First-principles data

Ir₃Si–a-HfSiO₄ interface
functional: r²SCAN
remark: a learned potential made the glass
work function of the parted electrode: 4.981 eV
unrelaxed work of separation: 0.881 J/m²

Pnma Ca2SiO4(100) on Fm-3m PbS(110)
functional: r2SCAN+rVV10 with HSE06 band edges
valence offset (film less substrate): -3.17 eV

Sn(100) on SnO2-ended BaSnO3(001) (cubic perovskite structure)
functional: r2SCAN+rVV10 with HSE06 band edges
electron barrier: -0.22 eV

Fm3̄m CoSi₂ (110)/Cmc2₁ Al₄CO₄ (110) stack
functional: r2SCAN+rVV10
remark: this method failed a lab check: work of separation
work of separation: 0.98 J/m²

Ru3Al on amorphous ZrO2
functional: r²SCAN
remark: a learned potential made the glass; this method failed a lab check: effective work function on HfO₂
effective work function: 4.207 eV

R3̄m KTbS₂ (0001) on Pnma SrV₂O₆ (100)
functional: r2SCAN+rVV10 with HSE06 band edges
remark: 4f levels left out
valence offset (film less substrate): 3.32 eV
conduction offset (film less substrate): 2.26 eV

Fm3̄m ZrO₂ (111)/R3̄m RbLaS₂ (0001) stack
functional: r2SCAN+rVV10
work of separation: 0.21 J/m²
shortest distance across: 3.06 Å
interface dipole: 0.61 eV

Sn₃Y–a-ZrO₂ interface
functional: r2SCAN with HSE06 band edges
remark: a learned potential made the glass; doubtful
hole barrier: 4.151 eV